DFT results

crystal	system	functional	remark	result
Ru on the Al site at the coincidence interface between Al3Sc(111) and Ti-terminated TiN(111)	substituting for Al 1.1 Å from the interface plane, one solute atom per 0.87 nm², matched at 1:4 surface cells, rotated by 0°, TiN strained by -3.4% and -3.4%	DFT (r2SCAN)	not checked against measurements; an idealized interface, with no sites tried inside the TiN	segregation energy E_seg (zero: solute substituting in bulk Al3Sc, negative: bound) 0.72 eV
Ru-for-Al substitution at the Al3Sc(111)‖bilayer-graphene coincidence interface	most open Al site, substitutional, solute density 1 per 0.87 nm², matching ratio 3:16 surface cells, θ = 30°, graphene strain of 1.8% and 1.8%	r2SCAN+rVV10	not checked against measurements; an idealized interface, with no sites tried inside the graphene; a lower, rearranged form isn't counted	segregation energy E_seg (zero: solute substituting in bulk Al3Sc, negative: bound) 0.78 eV
Ta substituting for Sc at the Σ5 (310)[001] symmetric tilt grain boundary in L12 Al3Sc	substituting on the most compressed Sc site, one solute atom per 1.06 nm²	DFT (r2SCAN)	not checked against measurements	segregation energy E_seg (zero: solute substituting in bulk Al3Sc, negative: bound) -0.05 eV
Si substituting for Sc at the coincidence interface of Al3Sc(111) with Si-terminated 3C-SiC(111)	one impurity atom per 1.16 nm², near-coincidence match of 4:13 surface cells, in-plane rotation 13.9°, misfit accommodated by straining SiC 4.1% and 4.1%	DFT (r2SCAN)	not checked against measurements; an idealized interface, with no sites tried inside the SiC	impurity segregation energy at the most favourable site with respect to a substitutional lattice site in bulk Al3Sc (negative = exothermic) -1.82 eV
Cu substituting for Al at the coincidence interface of Al3Sc(111) with N-terminated wurtzite AlN(000-1)	one solute atom per 1.16 nm², matched at 4:13 surface cells, rotated by 13.9°, AlN strained by 3.2% and 3.2%	DFT (r2SCAN)	not checked against measurements; an idealized interface, with no sites tried inside the AlN	impurity segregation energy at the most favourable site with respect to a substitutional lattice site in bulk Al3Sc (negative = exothermic) -0.17 eV
substitutional Ti on Al sites at the Al3Sc(111)/TaN(0001) interface (WC-type TaN, Ta-terminated)	one impurity atom per 0.87 nm², near-coincidence match of 1:4 surface cells, in-plane rotation 0°, misfit accommodated by straining TaN -1.6% and -1.6%	DFT (PBEsol)	not checked against measurements; an idealized interface, with no sites tried inside the TaN	impurity segregation energy at the most favourable site with respect to a substitutional lattice site in bulk Al3Sc (negative = exothermic) -0.12 eV